DFT results

PET-OMAD-S (machine-learned potential) predicts that Pt2Ge2TeSe (space group P21) (+1% axial strain in the [010] direction) has a strain energy per atom of 1.078 meV atom⁻¹ and a σ_uniaxial (tensile > 0) of 1.788 GPa. PET-MAD-S 1.6 (machine-learned potential) predicts that anti-Ruddlesden–Popper Bi2Ca4O (uniaxial ε_[100] = +1.5%, ε⊥ = 0) has a strain energy per atom of 1.617 meV atom⁻¹ and a σ_uniaxial (tensile > 0) of 1.311 GPa. PET-OMat-S (machine-learned potential) gives Na2SeO4 (space group Cmcm) (-1.5% axial strain in the [010] direction) a strain energy per atom of 0.634 meV atom⁻¹ and a σ_uniaxial (tensile > 0) of -0.945 GPa. PET-OMAD-S (machine-learned potential) gives Sn4CdSe5 (space group I4/m) (biaxial ε∥ = +1.5%, (001) plane) a strain energy per atom of 4.839 meV atom⁻¹ and a half-trace of the in-plane stress tensor (compression negative) of 1.964 GPa. DFT (r2SCAN) predicts that a sheet of CdSnSeTe (+2% biaxial strain in its plane) has a strain energy per atom of 4.834 meV atom⁻¹ and a mean in-plane 2D stress (positive = tensile) of 1.004 N/m. MACE-MPA-0 (machine-learned potential) predicts that InCaF6 (space group Fm-3m) (+3% biaxial (001) strain at constant perpendicular cell length) has a strain energy per atom of 4.938 meV atom⁻¹ and a half-trace of the in-plane stress tensor (compression negative) of 1.219 GPa. PET-OMat-S (machine-learned potential) gives Cu4Ge2TeSSe4 (space group Cm) (biaxial ε∥ = -2%, (010) plane) a strain energy per atom of 5.771 meV atom⁻¹ and a half-trace of the in-plane stress tensor (compression negative) of -2.045 GPa. MACE-MPA-0 (machine-learned potential) gives FeCu2 (space group Fmmm) (+1.5% biaxial strain in the (001) plane) (remark: not the ground state) a strain energy per atom of 2.529 meV atom⁻¹ and a half-trace of the in-plane stress tensor (compression negative) of 2.143 GPa. DFT (PBEsol) predicts that Pd3Cr (space group I4/mmm) (biaxial ε∥ = -0.8%, (001) plane) has a strain energy per atom of 1.121 meV atom⁻¹ and a half-trace of the in-plane stress tensor (compression negative) of -1.714 GPa. DFT (r2SCAN) predicts that Cu2O (space group Imma) (+1% biaxial (010) strain at constant perpendicular cell length) has a strain energy per atom of 0.367 meV atom⁻¹ and a half-trace of the in-plane stress tensor (compression negative) of 0.746 GPa. SevenNet-l3i5+D3(BJ) (machine-learned potential) gives Bi3ScSb2Te9 (space group P3m1) (uniaxial ε_[11-20] = +1%, ε⊥ = 0) a strain energy per atom of 0.606 meV atom⁻¹ and a σ_uniaxial (tensile > 0) of 0.594 GPa. DFT (r2SCAN) predicts that Nb4CdCaO12 (space group C2/m) (-1% axial strain in the [010] direction) has a strain energy per atom of 0.784 meV atom⁻¹ and a σ_uniaxial (tensile > 0) of -1.817 GPa.